Calculated properties

Formula; Space group; Functional; Bulk modulus B [GPa]
monoclinic Ge2Te3; C2/m; r²SCAN+rVV10; 12